DFT results

r2SCAN+SOC gives W3S8O (Cmmm, #65) (at 8 gigapascals) an electronic DOS in a window of about ±0.4 eV centered on the Fermi energy of 0.479 states/eV per atom.